r²SCAN run on Au2AgSr4 [#8] finished: Drude plasma frequency = 2.41 eV, vF,rms = 3.42 ×10⁵ m/s, product of electrical resistivity ρ and carrier mean free path λ = 31.3 ×10⁻¹⁶ Ω m², smallest principal plasma frequency = 2.19 eV, largest intraband plasma frequency = 2.68 eV, resistivity scaling figure of merit ρλ for the best axis = 26.4 ×10⁻¹⁶ Ω m²
r²SCAN run on Ti2Zr3Mg [#123] finished: Drude plasma frequency = 3.60 eV, vF,rms = 3.21 ×10⁵ m/s, product of electrical resistivity ρ and carrier mean free path λ = 13.3 ×10⁻¹⁶ Ω m², smallest principal plasma frequency = 2.71 eV, largest intraband plasma frequency = 3.97 eV, resistivity scaling figure of merit ρλ for the best axis = 10.6 ×10⁻¹⁶ Ω m²
r²SCAN run on Zn6Au3Y2 [#189] finished: Drude plasma frequency = 4.65 eV, vF,rms = 5.49 ×10⁵ m/s, product of electrical resistivity ρ and carrier mean free path λ = 13.6 ×10⁻¹⁶ Ω m², smallest principal plasma frequency = 3.83 eV, largest intraband plasma frequency = 5.95 eV, resistivity scaling figure of merit ρλ for the best axis = 8.41 ×10⁻¹⁶ Ω m²
r²SCAN run on ZrSc2Si2 [#127] finished: Drude plasma frequency = 2.79 eV, vF,rms = 2.84 ×10⁵ m/s, product of electrical resistivity ρ and carrier mean free path λ = 19.1 ×10⁻¹⁶ Ω m², smallest principal plasma frequency = 2.69 eV, largest intraband plasma frequency = 2.97 eV, resistivity scaling figure of merit ρλ for the best axis = 16.5 ×10⁻¹⁶ Ω m²
r²SCAN run on Pd2CuSe2 [#72] finished: Drude plasma frequency = 3.24 eV, vF,rms = 2.81 ×10⁵ m/s, product of electrical resistivity ρ and carrier mean free path λ = 15.9 ×10⁻¹⁶ Ω m², smallest principal plasma frequency = 2.29 eV, largest intraband plasma frequency = 3.87 eV, resistivity scaling figure of merit ρλ for the best axis = 13.9 ×10⁻¹⁶ Ω m²
r²SCAN run on Mo3VZr2 [#166] finished: Drude plasma frequency = 4.41 eV, vF,rms = 4.29 ×10⁵ m/s, product of electrical resistivity ρ and carrier mean free path λ = 12.4 ×10⁻¹⁶ Ω m², smallest principal plasma frequency = 3.57 eV, largest intraband plasma frequency = 4.78 eV, resistivity scaling figure of merit ρλ for the best axis = 10.8 ×10⁻¹⁶ Ω m²
r²SCAN run on MoRhP [P-62m] finished: Drude plasma frequency = 2.09 eV, vF,rms = 2.48 ×10⁵ m/s, product of electrical resistivity ρ and carrier mean free path λ = 28.7 ×10⁻¹⁶ Ω m², smallest principal plasma frequency = 1.98 eV, largest intraband plasma frequency = 2.29 eV, resistivity scaling figure of merit ρλ for the best axis = 22.5 ×10⁻¹⁶ Ω m²
r²SCAN run on Pd4La2Ca3 [#14] finished: Drude plasma frequency = 2.15 eV, vF,rms = 3.20 ×10⁵ m/s, product of electrical resistivity ρ and carrier mean free path λ = 36.2 ×10⁻¹⁶ Ω m², smallest principal plasma frequency = 1.97 eV, largest intraband plasma frequency = 2.35 eV, resistivity scaling figure of merit ρλ for the best axis = 31.1 ×10⁻¹⁶ Ω m²